First-principles data

Q: What does PBEsol on r2SCAN+rVV10 geometries give for an isolated slab with 6 metal-atom layers built from bulk P42/nmc HfO2 in the (101) orientation (orientation given for a 3.6 × 3.6 × 5.2 Å bulk cell, uncapped, dysprosium doping in the second cation plane, 2 Dy in place of Hf with 1 oxygen vacancy per 45 Å² cell) (remark: not checked against measurements; the doped film is only metastable)?
A: The solution energy (taking up bixbyite Dy2O3 and giving off monoclinic HfO2) is -0.707 eV per Dy and the change on doping in the vacuum-level step (face near the dopants minus far face) is -1.04 eV.